First-principles data

PBE run on trigonal Cu2InGaO4 in P-3m1 finished: mean electron mass = 0.45 m_e
WC run on HfZrNbSe6, sheet, +0.75% biaxial strain in its plane (remark: doubtful) finished: density of states within about 0.2 eV of the Fermi level = 0.526 states/eV per atom